monoclinic Tl2MnPuCl8 (P2/m)
functional: r2SCAN+U+rVV10
net spin moment: 0.00 μB per atom